Computed values

MgRh2Pt [P4/mmm], Cd substituting for Mg, 1 in 8 | DFT-LDA (remark: doubtful: it includes the strain energy of another functional's geometry) | ΔE_sub 1.4 eV
Sc4InSnC2 [P-6m2], point defect Ta_Sc (site 1 of 2), 1 in 16 | r²SCAN+D3(BJ)-ATM+SOC (remark: doubtful) | ΔE_sub 0.2 eV
Pb4SSe3 [P4/mmm], As substituting for Se (site 2 of 2), 1 in 12 | DFT (PBEsol) | ΔE_sub 1.5 eV
Hf2ZrAl [P4/mmm], Pb substituting for Al, 1 in 8 | PET-MAD-S 1.6 (machine-learned potential) | ΔE_sub 0.3 eV
La4BiAs2 [P21/m], point defect Al_As, 1 in 8 | hybrid DFT (HSE06) | ΔE_sub 3.5 eV
CuGaSn2O6 [R3], point defect Pb_Ga, 1 in 4 | PET-OMAD-S (machine-learned potential) | ΔE_sub 2.4 eV
famatinite (Cu3SbS4), point defect Mn_Sb, 1 in 4 | DFT (r2SCAN) | ΔE_sub -1.5 eV
NaCdSb [P4/nmm], point defect Cu_Cd, 1 in 8 | optB86b-vdW (remark: doubtful: it includes the strain energy of another functional's geometry) | ΔE_sub 0.4 eV
Cu2ZnSnS4 [I-42m], Ag substituting for Cu, 1 in 10 | MS-PBEl (remark: doubtful: it includes the strain energy of another functional's geometry) | ΔE_sub 0.4 eV
Ca2Ni4AlSi3 [C222], Pb substituting for Si (4-fold site), 1 in 9 | DFT-LDA (remark: doubtful: it includes the strain energy of another functional's geometry) | ΔE_sub 1.9 eV
Zr2TiCN2 [P3m1], point defect Ta_Zr (next to 3 C and 3 N), 1 in 8 | PET-OMat-S (machine-learned potential) | ΔE_sub 0.9 eV
NbTi2SiC4 [P3m1], point defect N_C (next to 3 Si and 1 Ti), 1 in 16 | DFT (r2SCAN) | ΔE_sub -1.2 eV